{"compound": "cubic yttrium oxide", "system": "nitrogen incorporated on the oxygen sublattice complexed with silicon incorporated on the yttrium sublattice (NO–SiY), charge -1, spin 1/2, on the Y site with 6 O at a mean 2.28 Å, about C1 symmetry, nucleus: O with 4 Y at 2.22 to 2.38 Å, 2.38 Å from the atom with the most spin", "method": "r2SCAN on HSE06 geometries", "remark": "this charge is never the stable one", "e²qQ/h for ¹⁷O [MHz]": -1.03, "∫(ρ↑ − ρ↓) dV over the atom's Voronoi cell [electrons]": 0.060}
{"compound": "diamond cubic Si", "space_group": "Fd-3m", "system": "Ga on Si's site next to interstitial Cr, charge 0, spin 5/2, about C3v symmetry", "method": "PBEsol on HSE06 geometries", "total chromium spin population [electrons]": 3.26, "total gallium spin population [electrons]": 0.09, "total silicon spin population [electrons]": 1.65}
{"compound": "baddeleyite-type hafnium oxide", "system": "silicon incorporated on the hafnium sublattice complexed with silicon incorporated on the hafnium sublattice (SiHf–SiHf), net magnetization 1 μB (q = +1), 0 μB (q = 0)", "method": "hybrid DFT (HSE06)", "ε(+/0) − E_v [eV]": 0.94, "E_c − ε(+/0) [eV]": 4.78}
{"compound": "Mo-Al compound Mo3Al", "space_group": "Pm-3n", "system": "Cr3Si-type phase, under pure shear stress on (001) along [010]", "method": "DFT (r2SCAN)", "interatomic distance of the most elongated Mo-Al neighbor pair at 17.5% applied shear strain [Å]": 2.974, "interatomic distance of the most elongated Mo-Al neighbor pair at 21% applied shear strain [Å]": 3.023, "interatomic distance of the most elongated Mo-Al neighbor pair at 24.5% applied shear strain [Å]": 3.073, "interatomic distance of the most elongated Mo-Al neighbor pair at 28% applied shear strain [Å]": 3.126, "interatomic distance of the most elongated Mo-Al neighbor pair at 31.5% applied shear strain [Å]": 3.188, "interatomic distance of the most elongated Mo-Al neighbor pair at 35% applied shear strain [Å]": 3.255}